Calculated properties

Calculations on an In atom (bonded to 5 O; 3.69 Å from the defect) at interstitial H (charge -1; as H on metal; nearest metals In at 1.8 Å, In at 1.8 Å, Ga at 3.0 Å, Ga at 3.1 Å and In at 3.3 Å) in a-In-Ga-O (cation ratio In:Ga = 2:1) with r2SCAN meta-GGA (remark: such values missed their lab check, which had only other elements; a learned potential made the glass; usually not the lowest form at this charge) yield a quadrupole coupling C_Q of ¹¹⁵In of 173 MHz and a field-gradient asymmetry η of 0.80.

With r2SCAN-D4//ωB97X-D3(BJ), we obtain for the gas-phase abstraction Rh(EtCp)(chd) + Br → Rh(cyclo[CH2CHCHCHCHCH])(EtCp) + HBr (chd: 1,3-cyclohexadiene) (remark: the same calculation in ωB97M-V missed its lab check on transition metals' reaction enthalpies) a reaction enthalpy at 298 K of -32.9 kJ/mol.

Calculations on the reaction Zr(NMe2)4 → Zr(NMe2)3* + NMe2* (dissociative adsorption) on unpassivated monoclinic HfO2(-111) surface (lateral cell area of 1.31 nm²) with r2SCAN+rVV10 (remark: other bonds change too) yield a length of the new Zr-O bond in the product of 2.17 Å and a length of the new N-Hf bond in the product of 2.16 Å.

With r2SCAN meta-GGA, we obtain for a substitutional Si atom next to F in an interstitial position in diamond-cubic germanium (space group #227) (at the measured lattice, charge -1, C3v symmetry, atom: the defect's F, with 1 Si and 9 Ge as neighbours) (remark: the cell may be too small; may depend on the cell's size and k-points) an on-site force constant (stiffest axis, with all other atoms held) of 10.1 eV/Å², an on-site force constant (middle axis, with all other atoms held) of 4.48 eV/Å² and an on-site force constant (softest axis, with all other atoms held) of 4.44 eV/Å².

Calculations on an O vacancy near the HfO2/In-terminated InP(001) interface (1.2 Å into the amorphous HfO2 from interface 1, the upper cation-terminated (001) face of InP against HfO2, at a site bonded to 2 Hf + 1 In) with HISS (remark: one site in one model; a metastable level in HSE06; a nearby site is lower; a lower state of another sort isn't counted; a lower structure may be missing; the same calculation in HSE06 missed its lab check) yield a transition level above valence band of InP (+2/+1) of 1.33 eV.

Calculations on an O atom (bonded to 1 In and 3 Zn; 3.01 Å from the defect) at an O vacancy holding one H (charge -1; as H on metal; the missing O was bonded to 2 In and 1 Ga; nearest metals Ga at 1.6 Å, In at 1.7 Å, In at 2.4 Å, Zn at 3.3 Å and Zn at 3.7 Å) in amorphous In-Ga-Zn oxide (In:Ga:Zn = 5:1:6) with LAK on r2SCAN geometries (remark: such values missed their lab check; a learned potential made the glass; it may ionize in a larger cell; metals trap two of the electrons, and in HSE06 such forms are almost never as stable as charge +1) yield a quadrupole coupling C_Q of ¹⁷O of 2.68 MHz.

With ωB97M-V/C-PCM//B3LYP-D4, we obtain for the aqueous oxidation of the Si-As bond of SiH2(OH)-AsH2 (a cluster model of arsenic-doped silicon) by peracetic acid with HF (3 further explicit waters, etchant at 1 mol/L, its parts already together, multistep oxidation) (remark: this method missed its lab check) a Gibbs energy of the reactant complex relative to the separated reactants (25 °C) of 23.1 kJ/mol, a Gibbs energy of the first transition state relative to the separated reactants (Si-O forms and H transfer, 25 °C) of 66.9 kJ/mol, a Gibbs energy of the intermediate relative to the separated reactants (adduct, 25 °C) of 63.1 kJ/mol, a Gibbs energy of the second transition state relative to the separated reactants (As-O forms, Si-As breaks, O-O breaks and 2 H transfers, 25 °C) of 87.2 kJ/mol and a Gibbs energy of the product complex relative to the separated reactants (25 °C) of -380.5 kJ/mol.

Calculations on F elimination from adsorbed RuF5 to adsorbed RuF4 on Al-terminated RuAl(100) already carrying 11.2 F/nm² (lateral cell area: 1.07 nm²) with harmonic transition-state theory on r2SCAN+rVV10//rev-vdW-DF2 (remark: the same calculation in rev-vdW-DF2 missed its lab check on clean surfaces' barriers; the surface itself rearranges; the layer rearranges into a higher form than its reference, and a lower one may exist) yield a log10 of the forward rate constant in s⁻¹ (200 °C) of 6.8, a log10 of the forward rate constant in s⁻¹ (300 °C) of 7.9, a log10 of the forward rate constant in s⁻¹ (400 °C) of 8.7 and a log10 of the backward rate constant in s⁻¹ (300 °C, per site at unit coverages) of -4.0.

Calculations on the gas-phase dissociative electron attachment e⁻ + Sc(NH2)(OiPr)2 → Sc(OiPr)2 + NH2⁻ with ωB97M-V//ωB97X-D3(BJ) (remark: not checked against measurements) yield a thermochemical threshold energy at 0 K of 3.58 eV.

With DD-r2SCAN, we obtain for Be on the B site next to a B monovacancy in cubic boron monoarsenide (most favourable atomic arrangement for each defect charge) (remark: the spin is unsure; not checked against measurements) a lowest principal value of the elastic dipole (positive if it expands the crystal) (charge -1, Fermi level at the valence band top) of -11.4 eV, a middle principal value of the elastic dipole (positive if it expands the crystal) (charge -1, Fermi level at the valence band top) of 4.0 eV and a highest principal value of the elastic dipole (positive if it expands the crystal) (charge -1, Fermi level at the valence band top) of 14.5 eV.

Calculations on the removal of one surface atom as ZrF4(g) on clean ZrN(100) surface after uptake of 7.2 F atoms/nm² (A = 0.84 nm² per surface cell) with RPBE//r2SCAN+rVV10 (remark: not checked against measurements; an upper bound) yield a removal energy (at the easiest site found, with any ligands taken from the surface) of 2.47 eV.

With r2SCAN+rVV10, we obtain for a short-circuited RuO2(100)/Hf0.5Zr0.5O2(001)/RuO2(100) capacitor with a polar Pca2_1 film and O-terminated electrodes (8 cation planes thick, ordered alloy, rutile RuO2 strained to fit the film, abrupt single-domain model, polarization counted from cubic fluorite, with 1/2 H added for each outermost cation at its top interface, polarized toward the top interface) (remark: not checked against measurements) a mean out-of-plane polar cation-anion offset in the bulk of 0.29 Å.

Calculations on randomly placed In atoms on Al sites in NiAl (space group Pm-3m) (25.0 per 100 lattice sites, or 50% of the Al sites) with GGA-PBEsol yield a shortest distance from Al to the nearest Al of 2.81 Å, a shortest distance from Al to the nearest In of 2.87 Å, a shortest distance from Al to the nearest Ni of 2.37 Å, a shortest distance from In to the nearest In of 2.89 Å, a shortest distance from In to the nearest Ni of 2.51 Å and a shortest distance from Ni to the nearest Ni of 2.57 Å.

With harmonic transition-state theory on rev-vdW-DF2, we obtain for the reaction Rh(acac)(cod)* → Rh(cod)* + acac* on Rh(111) precovered with 7.6 O per nm² (1.57 nm² cell, acac: acetylacetonate, cod: 1,5-cyclooctadiene) (remark: this method missed its lab check on clean surfaces' barriers; the layer rearranges into a higher form than its reference, and a lower one may exist; the layer has a lower arrangement that the search missed; the search may have missed a lower arrangement of the layer; may be too fast, as any rise to the separated fragments isn't counted) a log10 of the forward rate constant in s⁻¹ (200 °C) of 3.1, a log10 of the forward rate constant in s⁻¹ (300 °C) of 4.9 and a log10 of the forward rate constant in s⁻¹ (400 °C) of 6.2.

With HSE06 ΔSCF on r2SCAN+rVV10 geometries, we obtain for a Ta atom (bonded to 5 Cl, and to O of the surface) of intact adsorbed TaCl5 on pristine anatase TiO2(101) (adsorbed at an areal density of 0.86/nm²) (remark: its lab check passed, but had no case like this; its calibration, in a metal, may not carry over; less sure for a transition metal in a compound) a core-level Ta 4f7/2 binding energy (from the vacuum level of the adsorbate-free surface, calibrated to one measured line) of 32.37 eV.

With r2SCAN+rVV10, we obtain for GaInS3 quintuple layer of α-In2Se3 type (S-In-S-Ga-S from the top) (polar form = fourfold metal below, reversed form = fourfold metal above, evaluated at the polar form's lattice) (remark: not checked against measurements) a valence band maximum relative to the vacuum above (at 0.36 of the way from Γ to M) of -5.973 eV and a conduction band minimum relative to the vacuum above (at Γ) of -3.933 eV.